DFT results

When AgSbO2 (C2/c) is calculated with MACE-MPA-0 (machine-learned potential) (remark: doubtful: it relaxed to a cell whose proportions differ from the given one's by over 8%), the shear modulus (VRH average) is 13.04 GPa, the Hill Young's modulus E_H is 33.76 GPa, the Poisson's ratio from the Hill-averaged bulk and shear moduli is 0.295, the longitudinal sound speed in the polycrystalline material is 2.797 km s⁻¹, the aggregate shear-wave velocity V_S is 1.509 km s⁻¹ and the Debye temperature derived from elastic moduli is 188.1 K. We ran MACE-MPA-0 (machine-learned potential) on BaNbRhAs2 (I-4m2) and found that its shear modulus (VRH average) is 26.77 GPa, its Hill Young's modulus E_H is 72.27 GPa, its C11 is 118.3 GPa, its C12 is 54.26 GPa, its C13 is 65.96 GPa and its C33 is 112.6 GPa. When PtCu2Al (P2/m) is calculated with PET-OMAD-S (machine-learned potential), the shear modulus (VRH average) is 61.61 GPa, the Hill Young's modulus E_H is 164.5 GPa, the Poisson's ratio from the Hill-averaged bulk and shear moduli is 0.335, the longitudinal sound speed in the polycrystalline material is 4.724 km s⁻¹, the aggregate shear-wave velocity V_S is 2.351 km s⁻¹ and the Debye temperature derived from elastic moduli is 334.0 K. We ran PET-OMAD-S (machine-learned potential) on ordered In0.75Al0.25P0.5Sb0.5 (Cm) and found that its shear modulus (VRH average) is 24.23 GPa, its Hill Young's modulus E_H is 63.23 GPa, its Poisson's ratio from the Hill-averaged bulk and shear moduli is 0.305, its theoretical Vickers hardness (H_v, empirical model) is 3.659 GPa, its longitudinal sound speed in the polycrystalline material is 4.160 km s⁻¹ and its aggregate shear-wave velocity V_S is 2.204 km s⁻¹. We ran PET-OMat-S (machine-learned potential) on Rb2K2BeP2 (R3m) and found that its shear modulus (VRH average) is 7.64 GPa, its Hill Young's modulus E_H is 19.75 GPa, its largest normal-mode wavenumber at the simulation cell's Brillouin-zone center is 841.1 cm^-1, its mixing energy relative to Rb4BeP2 and K4BeP2 in the R-3m structure is 6.247 meV per atom, its Poisson's ratio from the Hill-averaged bulk and shear moduli is 0.293 and its longitudinal sound speed in the polycrystalline material is 3.463 km s⁻¹. We ran MACE-MPA-0 (machine-learned potential) on TiIrRhIn (I-4m2) and found that its shear modulus (VRH average) is 79.09 GPa, its Hill Young's modulus E_H is 209.2 GPa, its C11 is 258.6 GPa, its C12 is 157.2 GPa, its C13 is 162.5 GPa and its C33 is 289.5 GPa. When Cs2RbIr3S6 (Cm) is calculated with PET-MAD-S 1.6 (machine-learned potential), the shear modulus (VRH average) is 39.02 GPa, the Hill Young's modulus E_H is 99.03 GPa, the largest normal-mode wavenumber at the simulation cell's Brillouin-zone center is 336.7 cm^-1, the mixing energy relative to CsIrS2 and RbIrS2 in the R3m structure is 4.011 meV per atom, the Poisson's ratio from the Hill-averaged bulk and shear moduli is 0.269 and the longitudinal sound speed in the polycrystalline material is 4.200 km s⁻¹. We ran MACE-MPA-0 (machine-learned potential) on FeAu7 (Fm-3m) (remark: not the ground state) and found that its shear modulus (VRH average) is 19.91 GPa, its Hill Young's modulus E_H is 56.71 GPa, its C11 is 140.4 GPa, its C12 is 116.5 GPa, its C44 is 28.10 GPa and its Poisson's ratio from the Hill-averaged bulk and shear moduli is 0.424. When Ga2AlNAs2 (I-4m2) is calculated with PET-OMat-S (machine-learned potential), the shear modulus (VRH average) is 46.29 GPa, the Hill Young's modulus E_H is 116.8 GPa, the C11 is 158.5 GPa, the C12 is 32.30 GPa, the C13 is 58.57 GPa and the C33 is 120.7 GPa. When Mg3Cu2Ag3 (P-62m) is calculated with SevenNet-0 (machine-learned potential), the shear modulus (VRH average) is 24.19 GPa, the Hill Young's modulus E_H is 65.05 GPa, the C11 is 120.0 GPa, the C12 is 62.13 GPa, the C13 is 52.92 GPa and the C33 is 75.88 GPa. We ran PET-OMat-S (machine-learned potential) on Rb3AlH6 (Fm-3m) and found that its shear modulus (VRH average) is 11.18 GPa, its Hill Young's modulus E_H is 28.57 GPa, its C11 is 45.46 GPa, its C12 is 9.41 GPa, its C44 is 8.04 GPa and its Poisson's ratio from the Hill-averaged bulk and shear moduli is 0.278. When SnSiGe3O9 (C2) is calculated with HISS (remark: doubtful: the cell is unstable against strain in DFT), the shear modulus (VRH average) is 32.28 GPa, the Hill Young's modulus E_H is 88.72 GPa, the Poisson's ratio from the Hill-averaged bulk and shear moduli is 0.374, the longitudinal sound speed in the polycrystalline material is 5.697 km s⁻¹, the aggregate shear-wave velocity V_S is 2.553 km s⁻¹ and the Debye temperature derived from elastic moduli is 372.6 K. When Ta7W (Cmmm) is calculated with SevenNet-l3i5 (machine-learned potential), the shear modulus (VRH average) is 28.70 GPa, the Hill Young's modulus E_H is 82.21 GPa, the Poisson's ratio from the Hill-averaged bulk and shear moduli is 0.432, the longitudinal sound speed in the polycrystalline material is 3.801 km s⁻¹, the aggregate shear-wave velocity V_S is 1.313 km s⁻¹ and the Debye temperature derived from elastic moduli is 169.3 K. We ran PBEsol on Ag3AlGa2S6 (P31m) and found that its shear modulus (VRH average) is 29.59 GPa, its Hill Young's modulus E_H is 79.41 GPa, its largest normal-mode wavenumber at the simulation cell's Brillouin-zone center is 391.5 cm^-1, its mixing energy relative to AgAlS2 and AgGaS2 in the P3m1 structure is 1.386 meV per atom, its Poisson's ratio from the Hill-averaged bulk and shear moduli is 0.342 and its longitudinal sound speed in the polycrystalline material is 4.871 km s⁻¹. When Ti3SeS5 (P31m) is calculated with HSE06+D3(BJ), the shear modulus (VRH average) is 40.16 GPa, the Hill Young's modulus E_H is 95.10 GPa, the largest normal-mode wavenumber at the simulation cell's Brillouin-zone center is 406.9 cm^-1, the mixing energy relative to TiSe2 and TiS2 in the P-3m1 structure is 1.477 meV per atom and the Poisson's ratio from the Hill-averaged bulk and shear moduli is 0.184. We ran MACE-MPA-0 (machine-learned potential) on BeCd2Zn5Te8 (R3m) and found that its shear modulus (VRH average) is 18.13 GPa, its Hill Young's modulus E_H is 47.88 GPa, its C11 is 72.26 GPa, its C12 is 31.69 GPa, its C13 is 26.82 GPa and its C33 is 85.06 GPa.